Simulation summary

Q: What does RPBE+U give for TiIn$_{3}$O$_{6}$ (R3)?
A: The net magnetic moment is 0.05 μB per atom.

Q: What does PBEsol give for a thin (110)-oriented layer of NiAl (nickel monoaluminide) (thickness of about 14 Å, with substitution of the outermost Al by Ge)?
A: The density of states within about 0.2 eV of the Fermi level is 0.433 states/eV per atom.